Compound  Case  Theory  Remark  Binding energy of the Rh 3d5/2 photoemission line (zero at the Fermi level, calibrated using one measured line) [eV]  Rhodium 3d5/2 core-electron binding energy shift (ΔCEBE) from the same level in the substrate [eV]
bare Rh(111) surface  surface Rh atom (bonded to 9 Rh, and to C of the adsorbate; 0.1 Å above the adsorbate-free surface's top heavy atom) beside the adsorbed product of the step Me* → CH2* + H* (earlier: Me is adsorbed alone), at a coverage of 1.01/nm²  PBEsol ΔSCF on r2SCAN+rVV10 geometries  the product may have lower forms  307.06  -0.15